crystal & space group & theory & elastic Debye temperature [K] \\
\hline
orthorhombic Ti1 Y5 Zn6 & Immm, no. 71 & GGA-PBEsol & 289.8 \\